{"formula": "CoNi3Si4", "sg": "Pm", "case": "Ge substituting for Si (site 3 of 4), 1 in 16", "xc": "PBE", "remark": "doubtful: it includes the strain energy of another functional's geometry", "energy of substitution [eV]": 0.56}
{"formula": "ordered In0.25Ga0.75Sb", "sg": "#160", "case": "point defect Hg_Ga (site 2 of 3), site fraction 1/12", "xc": "PET-OMAD-S (machine-learned potential)", "energy of substitution [eV]": 0.71}
{"formula": "Ag", "sg": "Fm-3m", "case": "Zn substituting for Ag, 1 in 27", "xc": "SevenNet-0 (machine-learned potential)", "energy of substitution [eV]": -0.11}
{"formula": "CuPt-ordered InGaSb2", "sg": "R3m", "case": "Pb substituting for In, 1 in 7", "xc": "LDA", "remark": "doubtful: it includes the strain energy of another functional's geometry", "energy of substitution [eV]": 0.79}
{"formula": "TiPt3Si4", "sg": "Pm", "case": "Ga substituting for Si (site 2 of 4), 1 in 16", "xc": "r²SCAN", "energy of substitution [eV]": -0.08}
{"formula": "orthorhombic PtSi", "case": "point defect Co_Pt, site fraction 1/16", "xc": "SCAN", "remark": "doubtful: it includes the strain energy of another functional's geometry", "energy of substitution [eV]": 0.45}
{"formula": "rutile RuO2", "case": "point defect N_O, site fraction 1/16", "xc": "RPBE", "remark": "doubtful: it includes the strain energy of another functional's geometry", "energy of substitution [eV]": 2.31}
{"formula": "ordered CdS0.5Se0.5", "sg": "#160", "case": "point defect Bi_Cd (next to 1 S and 3 Se), -3% (0001) biaxial strain ({111} of the parent cubic lattice), 1 out of 14 replaced", "xc": "MACE-MPA-0 (machine-learned potential)", "energy of substitution [eV]": 1.35}
{"formula": "Ni20Mg3B6", "sg": "#225", "case": "point defect Co_Ni (14-fold site), site fraction 1/20", "xc": "RPBE", "remark": "doubtful: it includes the strain energy of another functional's geometry", "energy of substitution [eV]": 0.39}
{"formula": "graphite (C)", "sg": "#194", "case": "point defect P_C (site 1 of 2), site fraction 1/36", "xc": "rev-vdW-DF2", "energy of substitution [eV]": 3.44}
{"formula": "AlGa4In3P8", "sg": "#6", "case": "point defect Ru_Ga (site 2 of 4), site fraction 1/8", "xc": "r2SCAN+D3(BJ)", "remark": "doubtful: it includes the strain energy of another functional's geometry", "energy of substitution [eV]": 1.61}
{"formula": "ordered Ga0.625Al0.375N", "sg": "#156", "case": "point defect Hg_Ga (site 2 of 5), site fraction 1/15", "xc": "LDA", "remark": "doubtful: it includes the strain energy of another functional's geometry", "energy of substitution [eV]": 5.09}
{"formula": "NbWS4", "sg": "R3m", "case": "Fe substituting for Nb, 1 in 4", "xc": "PET-OMat-S (machine-learned potential)", "remark": "doubtful: it includes the strain energy of another functional's geometry", "energy of substitution [eV]": 1.72}
{"formula": "Mo4SSe7", "sg": "Pm", "case": "Cl substituting for Se (site 5 of 7), 1 in 14", "xc": "LDA", "remark": "doubtful: it includes the strain energy of another functional's geometry", "energy of substitution [eV]": 0.26}
{"formula": "PbSnMg6O2", "sg": "#139", "case": "point defect B_O, site fraction 1/6", "xc": "PBE", "energy of substitution [eV]": 6.19}
{"formula": "SnCdAs2", "sg": "#166", "case": "point defect Al_Cd, site fraction 1/7", "xc": "MACE-MPA-0 (machine-learned potential)", "energy of substitution [eV]": -0.49}
{"formula": "Mg2GaAl3O8", "sg": "R-3m", "case": "Co substituting for Al, 1 in 6", "xc": "r2SCAN+rVV10", "energy of substitution [eV]": 4.96}
{"formula": "Cu3Au-type Ir3Hf", "case": "point defect Y_Hf, site fraction 1/8", "xc": "LAK", "remark": "doubtful: it includes the strain energy of another functional's geometry", "energy of substitution [eV]": 1.81}
{"formula": "Cs2ReCl6", "sg": "Fm-3m", "case": "Te substituting for Cl, 1 in 24", "xc": "MACE-MPA-0 (machine-learned potential)", "energy of substitution [eV]": 2.41}
{"formula": "MnP-type NiSi", "sg": "#62", "case": "point defect Ge_Si, site fraction 1/16", "xc": "MACE-MPA-0 (machine-learned potential)", "energy of substitution [eV]": 0.45}
{"formula": "CuPt-ordered Ga0.5Al0.5As", "sg": "#160", "case": "point defect Te_As (next to 1 Al and 3 Ga), site fraction 1/14", "xc": "PBEsol+D3", "remark": "doubtful: it includes the strain energy of another functional's geometry", "energy of substitution [eV]": 1.06}
{"formula": "Si2CGe", "sg": "#156", "case": "point defect Sb_Ge, site fraction 1/9", "xc": "PBE", "remark": "doubtful: it includes the strain energy of another functional's geometry", "energy of substitution [eV]": 1.62}
{"formula": "D019 MgCd3", "sg": "P63/mmc", "case": "In substituting for Cd, 1 in 18", "xc": "PBE", "energy of substitution [eV]": 0.15}
{"formula": "ordered W0.5Mo0.5O3", "sg": "#103", "case": "point defect Ta_W, site fraction 1/4", "xc": "PBE", "remark": "doubtful: it includes the strain energy of another functional's geometry", "energy of substitution [eV]": -0.41}
{"formula": "ordered Ge0.2Si0.8", "sg": "#166", "case": "point defect B_Si (site 3 of 4), site fraction 1/32", "xc": "RPBE", "remark": "doubtful: it includes the strain energy of another functional's geometry", "energy of substitution [eV]": 0.99}
{"formula": "Cd3Nb2P4", "sg": "#215", "case": "point defect Mg_Cd, site fraction 1/12", "xc": "PET-MAD-S 1.6 (machine-learned potential)", "energy of substitution [eV]": -0.87}
{"formula": "Mo3WS6Se2", "sg": "#25", "case": "point defect Br_Se, site fraction 1/4", "xc": "PBE+D3(BJ)", "energy of substitution [eV]": 1.00}
{"formula": "WTaSe2Te2", "sg": "#187", "case": "vanadium incorporated on the W sublattice, site fraction 1/4", "xc": "SevenNet-l3i5 (machine-learned potential)", "remark": "doubtful: it includes the strain energy of another functional's geometry", "energy of substitution [eV]": -0.72}
{"formula": "ordered CdCl1.5Br0.5", "sg": "#156", "case": "point defect S_Br, site fraction 1/4", "xc": "r2SCAN+D3(BJ)", "remark": "doubtful: it includes the strain energy of another functional's geometry", "energy of substitution [eV]": 2.66}
{"formula": "GeSi3C3Sn", "sg": "#156", "case": "point defect Al_Si (next to 3 C), site fraction 1/12", "xc": "PET-OMAD-S (machine-learned potential)", "energy of substitution [eV]": -0.79}
{"formula": "PtTiSe4", "sg": "#164", "case": "point defect Ta_Ti, site fraction 1/4", "xc": "PET-MAD-S 1.6 (machine-learned potential)", "remark": "doubtful: it includes the strain energy of another functional's geometry", "energy of substitution [eV]": 1.15}
{"formula": "ordered Mg0.5Zn0.5O", "sg": "#6", "case": "point defect Sn_Mg (site 3 of 3), site fraction 1/6", "xc": "revTPSS", "remark": "doubtful: it includes the strain energy of another functional's geometry", "energy of substitution [eV]": 3.77}